{"formula": "TaMn2Li3O6", "sg": "Fddd, no. 70", "xc": "r2SCAN+U", "largest atomic moment [μB]": 4.20, "magnetisation [T]": 0.00, "lead of parallel spins over the best other order [meV per magnetic atom]": -46}